Computed values

PBEsol on rescaled r2SCAN geometries run on additional F atom in a-Ti35Si22N43, in one cell, at the most stable site, with nearby atoms Ti 2.01, Ti 2.02, Si 2.32 Å away, without zero-point energy (remark: not checked against measurements; the glass itself settled at a site, which makes this unsure; a learned potential made the glass) finished: solution energy per atom at the energetically most favourable site, relative to F2(g) = -4.01 eV
PBEsol on rescaled r2SCAN geometries run on an extra O atom in amorphous Ti35Si22N43, in one cell, at the most stable site, with nearby atoms Si 1.66, Ti 2.04, Ti 2.12, Ti 2.20 Å away, without zero-point energy (remark: not checked against measurements; a learned potential made the glass) finished: solution energy E_sol at the lowest-energy site (per atom, referenced to triplet O2 gas) = -4.06 eV
PBEsol on rescaled r2SCAN geometries run on an extra H atom in amorphous Ni50Zr50, in one cell, at the most stable site, with nearby atoms Zr 2.05, Zr 2.08, Zr 2.10, Zr 2.19 Å away, without zero-point energy (remark: the same calculation in r2SCAN missed its lab check on diffusion barriers; a learned potential made the glass) finished: solution energy per atom at the energetically most favourable site, relative to H2(g) = -0.97 eV
RPBE on rescaled r2SCAN geometries run on additional H atom in a-Ti35Si22N43, in one cell, at the most stable site, with nearby atoms Ti 1.84, Ti 1.84, Ti 1.93 Å away, without zero-point energy (remark: not checked against measurements; a learned potential made the glass) finished: solution energy per atom at the energetically most favourable site, relative to H2(g) = -0.06 eV
r2SCAN meta-GGA run on additional O atom in a-Ti42Si8N50, in one cell, at the most stable site, with nearby atoms Ti 1.97, Ti 2.01, Ti 2.14, Ti 2.20 Å away, without zero-point energy (remark: not checked against measurements; a learned potential made the glass) finished: solution energy E_sol at the lowest-energy site (per atom, referenced to triplet O2 gas) = -4.70 eV
PBEsol on rescaled r2SCAN geometries run on additional H atom in a-Ta2N, in one cell, at the most stable site, with nearby atoms Ta 1.98, Ta 2.00, Ta 2.00 Å away, without zero-point energy (remark: not checked against measurements; a learned potential made the glass) finished: solution energy per atom at the energetically most favourable site, relative to H2(g) = -0.80 eV
r2SCAN meta-GGA run on additional C atom in a-Ta2N, in one cell, at the most stable site, with nearby atoms Ta 2.12, Ta 2.16, Ta 2.18, Ta 2.20, Ta 2.27, Ta 2.42 Å away, without zero-point energy (remark: not checked against measurements; a learned potential made the glass) finished: solution energy at the most stable site (per atom, from diamond) = -1.08 eV
r2SCAN meta-GGA run on additional H atom in a-Pd78Cu6Si16, in one cell, at the most stable site, with nearby atoms Pd 1.80, Pd 1.84, Pd 1.92, Pd 1.99 Å away, without zero-point energy (remark: this method missed its lab check on diffusion barriers; a learned potential made the glass) finished: solution energy per atom at the energetically most favourable site, relative to H2(g) = -0.28 eV
r2SCAN meta-GGA run on additional O atom in a-W36Si14N50, mean over cells, without zero-point energy (remark: not checked against measurements; a learned potential made the glass) finished: solution energy E_sol at the lowest-energy site (per atom, referenced to triplet O2 gas) = -4.23 eV
PBEsol on rescaled r2SCAN geometries run on additional H atom in a-Mo2C, in one cell, at the most stable site, with nearby atoms Mo 1.81, Mo 1.88, Mo 2.00 Å away, without zero-point energy (remark: not checked against measurements; a learned potential made the glass) finished: solution energy per atom at the energetically most favourable site, relative to H2(g) = -0.23 eV
RPBE on rescaled r2SCAN geometries run on additional C atom in a-TiSi, in one cell, at the most stable site, with nearby atoms Si 1.84, Ti 2.04, Ti 2.09, Ti 2.19, Ti 2.20, Ti 2.32 Å away, without zero-point energy (remark: not checked against measurements; a learned potential made the glass) finished: solution energy at the most stable site (per atom, from diamond) = -0.62 eV
r2SCAN meta-GGA run on additional Cl atom in a-Ta2N, mean over cells, without zero-point energy (remark: not checked against measurements; the glass itself settled at a site, which makes this unsure; a most stable site has a host atom moved to another place, and a lower one may have been missed; a cell of the glass isn't fully settled; a learned potential made the glass) finished: solution energy per atom at the energetically most favourable site, relative to Cl2(g) = -0.97 eV
PBEsol on rescaled r2SCAN geometries run on additional O atom in a-Ir45Ta55, mean over cells, without zero-point energy (remark: not checked against measurements; a site's energy may be too low, if the glass itself settled; a learned potential made the glass) finished: solution energy E_sol at the lowest-energy site (per atom, referenced to triplet O2 gas) = -3.54 eV
r2SCAN meta-GGA run on additional O atom in a-Ta4N5, mean over cells, without zero-point energy (remark: not checked against measurements; a most stable site has a host atom moved to another place, and a lower one may have been missed; a learned potential made the glass) finished: solution energy E_sol at the lowest-energy site (per atom, referenced to triplet O2 gas) = -4.41 eV
r2SCAN meta-GGA run on additional H atom in a-WN, in one cell, at the most stable site, with nearby atoms N 1.03, N 2.32, N 2.38 Å away, without zero-point energy (remark: not checked against measurements; a learned potential made the glass) finished: solution energy per atom at the energetically most favourable site, relative to H2(g) = -0.38 eV
PBEsol on rescaled r2SCAN geometries run on additional C atom in a-W2N, mean over cells, without zero-point energy (remark: not checked against measurements; the glass itself settled at a site, which makes this unsure; a learned potential made the glass) finished: solution energy at the most stable site (per atom, from diamond) = -0.86 eV
r2SCAN meta-GGA run on an extra O atom in amorphous WN, in one cell, at the most stable site, with nearby atoms W 1.98, W 2.07, W 2.14 Å away, without zero-point energy (remark: not checked against measurements; the glass itself settled at a site, which makes this unsure; a learned potential made the glass) finished: solution energy E_sol at the lowest-energy site (per atom, referenced to triplet O2 gas) = -2.68 eV
r2SCAN meta-GGA run on additional O atom in a-Al60Ti40, mean over cells, without zero-point energy (remark: not checked against measurements; a learned potential made the glass) finished: solution energy E_sol at the lowest-energy site (per atom, referenced to triplet O2 gas) = -4.90 eV
r2SCAN meta-GGA run on additional Cl atom in a-MoN, in one cell, at the most stable site, with nearby atoms Mo 2.54, Mo 2.58, Mo 2.58, N 2.91 Å away, without zero-point energy (remark: not checked against measurements; a site's energy may be too low, if the glass itself settled; a most stable site has a host atom moved to another place, and a lower one may have been missed; a learned potential made the glass) finished: solution energy per atom at the energetically most favourable site, relative to Cl2(g) = -1.45 eV
RPBE on rescaled r2SCAN geometries run on additional O atom in a-Ru37Ta37N26, in one cell, at the most stable site, with nearby atoms Ta 1.98, Ta 2.03, Ta 2.03, Ru 2.13 Å away, without zero-point energy (remark: not checked against measurements; a learned potential made the glass) finished: solution energy E_sol at the lowest-energy site (per atom, referenced to triplet O2 gas) = -2.40 eV
PBEsol on rescaled r2SCAN geometries run on additional Cl atom in a-Ti42Si8N50, in one cell, at the most stable site, with nearby atoms Ti 2.44, Ti 2.55, Ti 2.62, Ti 2.75 Å away, without zero-point energy (remark: not checked against measurements; a site's energy may be too low, if the glass itself settled; a most stable site has a host atom moved to another place, and a lower one may have been missed; a learned potential made the glass) finished: solution energy per atom at the energetically most favourable site, relative to Cl2(g) = -2.32 eV
r2SCAN meta-GGA run on additional O atom in a-W2N, in one cell, at the most stable site, with nearby atoms W 2.05, W 2.10, W 2.11, W 2.17 Å away, without zero-point energy (remark: not checked against measurements; a cell of the glass isn't fully settled; a learned potential made the glass) finished: solution energy E_sol at the lowest-energy site (per atom, referenced to triplet O2 gas) = -3.50 eV
r2SCAN meta-GGA run on additional H atom in a-Ti42Si8N50, in one cell, at the most stable site, with nearby atoms Si 1.50, Ti 2.19, N 2.40 Å away, without zero-point energy (remark: not checked against measurements; the glass itself settled at a site, which makes this unsure; a learned potential made the glass) finished: solution energy per atom at the energetically most favourable site, relative to H2(g) = -0.84 eV
RPBE on rescaled r2SCAN geometries run on an extra O atom in amorphous Ta2N, in one cell, at the most stable site, with nearby atoms Ta 1.99, Ta 2.14, Ta 2.36 Å away, without zero-point energy (remark: not checked against measurements; a most stable site has a host atom moved to another place, and a lower one may have been missed; a learned potential made the glass) finished: solution energy E_sol at the lowest-energy site (per atom, referenced to triplet O2 gas) = -3.35 eV
PBEsol on rescaled r2SCAN geometries run on additional H atom in a-MoN, in one cell, at the most stable site, with nearby atoms Mo 1.84, Mo 1.94, Mo 2.24 Å away, without zero-point energy (remark: not checked against measurements; a learned potential made the glass) finished: solution energy per atom at the energetically most favourable site, relative to H2(g) = -0.39 eV
r2SCAN meta-GGA run on an extra H atom in amorphous Cu50Zr50, in one cell, at the most stable site, with nearby atoms Zr 2.03, Zr 2.06, Zr 2.08, Zr 2.09 Å away, without zero-point energy (remark: this method missed its lab check on diffusion barriers; a learned potential made the glass) finished: solution energy per atom at the energetically most favourable site, relative to H2(g) = -0.89 eV
PBEsol on rescaled r2SCAN geometries run on additional O atom in a-W2C, in one cell, at the most stable site, with nearby atoms W 2.12, W 2.17, W 2.18, W 2.18, W 2.23 Å away, without zero-point energy (remark: not checked against measurements; a learned potential made the glass) finished: solution energy E_sol at the lowest-energy site (per atom, referenced to triplet O2 gas) = -2.40 eV
PBEsol on rescaled r2SCAN geometries run on additional F atom in a-Ta4N5, in one cell, at the most stable site, with nearby atoms Ta 2.23, Ta 2.26, N 2.44, Ta 2.65, Ta 2.73 Å away, without zero-point energy (remark: not checked against measurements; a learned potential made the glass) finished: solution energy per atom at the energetically most favourable site, relative to F2(g) = -3.98 eV
r2SCAN meta-GGA run on additional C atom in a-Ta4N5, in one cell, at the most stable site, with nearby atoms Ta 2.08, Ta 2.13, Ta 2.13, Ta 2.19, Ta 2.32 Å away, without zero-point energy (remark: not checked against measurements; a learned potential made the glass) finished: solution energy at the most stable site (per atom, from diamond) = 0.18 eV
PBEsol on rescaled r2SCAN geometries run on additional O atom in a-Ru70Ta30, in one cell, at the most stable site, with nearby atoms Ta 2.05, Ta 2.08, Ru 2.11, Ta 2.27, Ru 2.35 Å away, without zero-point energy (remark: not checked against measurements; a learned potential made the glass) finished: solution energy E_sol at the lowest-energy site (per atom, referenced to triplet O2 gas) = -2.94 eV
PBEsol on rescaled r2SCAN geometries run on additional F atom in a-Ta36Si14N50, in one cell, at the most stable site, with nearby atoms Si 1.70, Ta 2.20, N 2.45 Å away, without zero-point energy (remark: not checked against measurements; a cell of the glass isn't fully settled; a learned potential made the glass) finished: solution energy per atom at the energetically most favourable site, relative to F2(g) = -3.55 eV
PBEsol on rescaled r2SCAN geometries run on an extra O atom in amorphous Ta75Si25, in one cell, at the most stable site, with nearby atoms Ta 2.11, Ta 2.11, Ta 2.14, Ta 2.16, Ta 2.16 Å away, without zero-point energy (remark: not checked against measurements; the glass itself settled at a site, which makes this unsure; a learned potential made the glass) finished: solution energy E_sol at the lowest-energy site (per atom, referenced to triplet O2 gas) = -4.04 eV